Simulation summary

PuH$_{3}$ (I4/mmm) by DFT (r2SCAN) => net magnetic moment 0.00 μB per atom
Be$_{3}$TaHf$_{2}$ (P6$_{3}$/mmc) by DFT (r2SCAN) => density 10.72 g/cm³, energy above competing phases 149 meV/atom, cohesive energy 5.37 eV/atom
BaGe$_{2}$ (Amm2) by a learned potential, which relaxed it where DFT didn't => volume, as a learned potential alone relaxes it 29.84 Å³ per atom, formation energy, as a learned potential alone relaxes it -0.464 eV per atom, energy above rivals, as a learned potential alone relaxes it 119 meV per atom
BaP$_{6}$Te (P2$_{1}$/m) by hybrid DFT (HSE06) => calculated band gap 1.95 eV
Ti$_{2}$U$_{3}$Cs$_{2}$O$_{13}$ (R$\bar{3}$m) by r2SCAN+U => formation energy -3.15 eV per atom
LuMgO2F (P63/mmc, #194) by hybrid DFT (HSE06) => formation energy -3.42 eV per atom
Ni$_{2}$MgP$_{2}$ (I4/mmm) by DFT (r2SCAN) => density 5.16 g/cm³, cohesive energy 4.15 eV/atom, states at Fermi level 0.408 per eV per atom
HfCuCsS$_{3}$ (Cmcm) by DFT (r2SCAN) => density 5.48 g/cm³, energy above competing phases -87 meV/atom, cohesive energy 4.79 eV/atom